compound & symmetry & case & method & remark & result \\
\hline
antifluorite Mg$_{2}$Si & - & Cu substituting for Mg (Cu$_\text{Mg}$), 1-in-32 replacement & DFT (LDA) & doubtful: it includes the strain energy of another functional's geometry & ΔE$_{sub}$ 1.0 eV \\
tetragonal NiFe$_{4}$ & I4/mmm & - & DFT (PBE) & - & cell volume per atom 12 Å³/atom \\
rhombohedral CuAl & R$\bar{3}$m & (10$\bar{1}$0) surface plane, 5.6-Å-thick slab & AM05 & - & near-Fermi-level density of states (DOS, window half-width ≈ 0.2 eV) 0.335 states/eV per atom \\
rhombohedral InAgTe$_{2}$ & R3m & (11$\bar{2}$0) surface plane, 4.6-Å-thick slab & PET-OMAD-S (machine-learned potential) & - & specific surface energy 0.2 J/m2 \\
Sc3GaN4 & I4/mmm & (100) surface, 11.2 Å film & hybrid DFT (HSE06) & - & CBM depth below vacuum 2.4 eV \\
ZnF$_{2}$ & - & (001)-cut slab, approx. thickness 8 Å, Cd instead of the outermost Zn & HSE06@PBE & - & IP 8.6 eV \\
monoclinic Al$_{5}$Rh$_{2}$Ru$_{3}$ & C2/m & - & SevenNet-l3i5 (machine-learned potential) & - & G$_{H}$ 72.81 GPa; polycrystalline Young's modulus (Hill) 194.8 GPa; Poisson's ratio (Voigt–Reuss–Hill average) 0.338 \\
monoclinic Al$_{5}$Cu$_{3}$Ru$_{2}$ & C2/m & - & DFT (PBEsol) & - & near-Fermi-level density of states (DOS, window half-width ≈ 0.4 eV) 0.336 states/eV per atom \\
CaMg2Bi2 & P-3m1 & (0001) surface, 7.6 Å film & PBE0@PBE & - & CBM depth below vacuum 2.6 eV \\
monoclinic In$_{6}$C$_{3}$Te$_{2}$S & Cm & - & DFT (PBE) & - & heat of formation 0.4 eV atom⁻¹ \\
Td-WTe$_{2}$ & - & I substituting for Te (I$_\text{Te}$) (site 1 of 4), doped with 12.5% iodine & PBE+D3(BJ) & doubtful & relative change in volume per atom 2.565 % \\
hexagonal InS & P6$_{3}$/mmc & 2D slab, 3 ML & rev-vdW-DF2 & - & CBM depth below vacuum 5.1 eV \\